According to PBEsol, β-cristobalite silicon(IV) oxide [#122] has an energy relative to the rutile structure of -63.05 meV/atom.

At the LDA level, anatase-type tin(IV) oxide [#141] (remark: doubtful: it includes the strain energy of another functional's geometry) shows an energy relative to the rutile structure of 90.64 meV/atom.